With DFT (PBE), we obtain for a (100) slab of Ru2LuSi2 (I4/mmm, tetragonal) (8.3-Å-thick slab) a mean distance to the nearest neighbour of 2.498 Å, a distance between the film's outermost nuclei of 6.294 Å and a shortest distance between two atoms of 2.346 Å.

Calculations on a (11-20) slab of Zn2AsBr (R3m, rhombohedral) (8.1-Å-thick slab) with PBE+D3 yield a calculated band gap of 1.30 eV.